DFT results

* RhNb$_3$ (space group Fm$\bar{3}$m, no. 225), point defect $\mathrm{v_{Rh}}^{×}$, 32-atom cell, Nb-rich growth conditions: r2SCAN+SOC (remark: doubtful: it includes the strain energy of another functional's geometry) E$_{form}$ 2.7 eV
* ordered CdS$_{0.875}$Se$_{0.125}$ (space group Pmm2, no. 25), point defect $\mathrm{v_{S}}^{×}$ (site 2 of 5), 32-atom supercell, elemental reference states: HSE06 (remark: doubtful: it includes the strain energy of another functional's geometry) E$_{form}$ 3.1 eV
* Mo$_2$CaGe$_2$C (space group P4/mmm, no. 123), point defect $\mathrm{Ca_{Mo}}^{×}$, 24-atom supercell, elemental reference states: N12 (remark: doubtful: it includes the strain energy of another functional's geometry) E$_{form}$ 2.0 eV
* TiNbWAl9 (space group Cm), neutral vacant aluminum site (next to 8 Al, 3 Nb and 1 Ti), 36-atom cell, from the pure elements: HSE06 (remark: doubtful: it includes the strain energy of another functional's geometry) E$_{form}$ 2.8 eV
* AlZnY$_2$ (space group P4/mmm, no. 123), point defect $\mathrm{Y_{Al}}^{×}$, 32-atom supercell, elemental reference states: SOGGA (remark: doubtful: it includes the strain energy of another functional's geometry) E$_{form}$ 1.8 eV
* Pt3TeSSe4 (space group P3), neutral platinum on the selenium site (site 2 of 2), 27-atom cell, from the pure elements: r2SCAN+rVV10 E$_{form}$ 0.9 eV
* NiNbSi$_2$ (space group P4/nmm, no. 129), point defect $\mathrm{Si_{Nb}}^{×}$, 32-atom supercell, elemental reference states: PBEsol E$_{form}$ 4.0 eV
* SnAg$_3$ (space group I4/mmm, no. 139), point defect $\mathrm{v_{Sn}}^{×}$, 32-atom cell, Ag-rich growth conditions: MACE-MPA-0 (machine-learned potential) E$_{form}$ 0.9 eV
* ordered Cd$_{0.25}$Hg$_{0.25}$Zn$_{0.5}$Se (space group Pmm2, no. 25), point defect $\mathrm{v_{Zn}}^{×}$, 32-atom supercell, elemental reference states: HSE06 (remark: doubtful: it includes the strain energy of another functional's geometry) E$_{form}$ 4.2 eV
* ordered Ge$_{0.4}$Si$_{0.6}$ (space group Imma, no. 74), point defect $\mathrm{v_{Ge}}^{×}$ (next to 2 Ge and 2 Si), 50-atom cell, Ge-rich growth conditions: BLYP (remark: doubtful: it includes the strain energy of another functional's geometry) E$_{form}$ 2.1 eV
* CuLaO$_3$ (space group Imma, no. 74), point defect $\mathrm{v_{O}}^{×}$ (6-fold site), 40-atom supercell, elemental reference states: HSE06 (remark: doubtful: it includes the strain energy of another functional's geometry) E$_{form}$ 0.0 eV
* Ni$_2$ScP$_2$ (space group P$\bar{3}$m1, no. 164), point defect $\mathrm{Ni_{P}}^{×}$, 30-atom supercell, elemental reference states: PBEsol E$_{form}$ 3.1 eV
* ordered Sc$_{0.2}$Al$_{0.8}$N (space group I$\bar{4}$m2, no. 119), point defect $\mathrm{v_{Al}}^{×}$ (site 1 of 2), 50-atom supercell, elemental reference states: optPBE-vdW (remark: doubtful: it includes the strain energy of another functional's geometry) E$_{form}$ 9.1 eV
* CoRh$_2$Ru (space group P4/mmm, no. 123), point defect $\mathrm{Rh_{Ru}}^{×}$, 32-atom supercell, elemental reference states: SevenNet-0 (machine-learned potential) E$_{form}$ -0.1 eV
* Bi$_2$Pd$_2$Sr (space group P$\bar{1}$, no. 2), point defect $\mathrm{Pd_{i}}^{×}$, 30-atom supercell, elemental reference states: vdW-DF-cx (remark: doubtful: it includes the strain energy of another functional's geometry) E$_{form}$ -0.1 eV
* Cu$_4$PdCa$_2$Ge$_3$ (space group P$\bar{4}$m2, no. 115), point defect $\mathrm{Ge_{i}}^{×}$, 30-atom supercell, elemental reference states: r2SCAN+SOC (remark: doubtful: it includes the strain energy of another functional's geometry) E$_{form}$ 1.5 eV
* ordered Ga$_{0.2}$Al$_{0.8}$P$_{0.4}$Sb$_{0.6}$ (space group Imm2, no. 44), point defect $\mathrm{v_{P}}^{×}$, 30-atom supercell, elemental reference states: SCAN+rVV10 (remark: doubtful: it includes the strain energy of another functional's geometry) E$_{form}$ 3.8 eV
* BaGeAs2O8 (space group C2/m), neutral As vacancy, 36-atom cell, from the pure elements: AM05 (remark: doubtful: it includes the strain energy of another functional's geometry) E$_{form}$ 8.0 eV
* Y2In3Al3N8 (space group P-4), neutral In vacancy (site 1 of 2), 32-atom cell, from the pure elements: PBEsol E$_{form}$ 4.5 eV
* ordered Mg$_{0.5}$Cd$_{0.5}$Se$_{0.75}$Te$_{0.25}$ (space group Cm, no. 8), point defect $\mathrm{v_{Se}}^{×}$ (next to 3 Cd and 1 Mg), 32-atom supercell, elemental reference states: PET-OMat-S (machine-learned potential) E$_{form}$ 2.9 eV
* Al$_6$AuBa (space group P4/mmm, no. 123), point defect $\mathrm{v_{Al}}^{×}$ (9-fold site), 32-atom supercell, elemental reference states: PBEsol E$_{form}$ 1.5 eV
* Al$_4$CN$_2$O (space group I$\bar{4}$2m, no. 121), point defect $\mathrm{v_{O}}^{×}$, 40-atom supercell, elemental reference states: r2SCAN+D3(BJ) E$_{form}$ 7.0 eV
* TiTaCu (space group P4/nmm), neutral Ti vacancy, 24-atom cell, from the pure elements: PBEsol E$_{form}$ 3.1 eV
* Zn$_2$RhY$_3$ (space group P4/mmm, no. 123), point defect $\mathrm{Zn_{Y}}^{×}$ (14-fold site), 24-atom supercell, elemental reference states: MS1 (remark: doubtful: it includes the strain energy of another functional's geometry) E$_{form}$ 1.3 eV
* RuMnLaP$_2$ (space group I$\bar{4}$m2, no. 119), point defect $\mathrm{v_{La}}^{×}$, 25-atom supercell, elemental reference states: r2SCAN+SOC (remark: doubtful: it includes the strain energy of another functional's geometry) E$_{form}$ 4.1 eV
* ordered In$_{0.25}$Ga$_{0.375}$Al$_{0.375}$Sb (space group P1, no. 1), point defect $\mathrm{Ga_{In}}^{×}$ (site 1 of 2), 32-atom supercell, elemental reference states: SCAN (remark: doubtful: it includes the strain energy of another functional's geometry) E$_{form}$ 0.1 eV
* TaMo4CN4 (space group P3m1), neutral Ta-on-Mo antisite (site 1 of 4), 40-atom cell, from the pure elements: r2SCAN E$_{form}$ -2.1 eV
* Gd$_2$Si$_2$O$_7$ (space group P2$_1$/c, no. 14), point defect $\mathrm{v_{O}}^{×}$ (site 3 of 4), 44-atom supercell, elemental reference states: SOGGA (remark: doubtful: it includes the strain energy of another functional's geometry) E$_{form}$ 5.9 eV
* SnCu$_2$AgSe$_4$ (space group I$\bar{4}$2m, no. 121), point defect $\mathrm{v_{Sn}}^{×}$, 32-atom supercell, elemental reference states: BEEF-vdW (remark: doubtful: it includes the strain energy of another functional's geometry) E$_{form}$ 2.6 eV
* Sn$_4$AgPt$_3$Ba$_2$ (space group P$\bar{4}$m2, no. 115), point defect $\mathrm{v_{Sn}}^{×}$ (site 3 of 3), 30-atom supercell, elemental reference states: r2SCAN E$_{form}$ 1.5 eV
* Al$_5$RhZr (space group P4/mmm, no. 123), point defect $\mathrm{v_{Rh}}^{×}$, 28-atom supercell, elemental reference states: r2SCAN+SOC E$_{form}$ 3.7 eV
* Co$_2$YSi$_2$ (space group I4/mmm, no. 139), point defect $\mathrm{v_{Co}}^{×}$, 25-atom supercell, elemental reference states: PBEsol E$_{form}$ 1.8 eV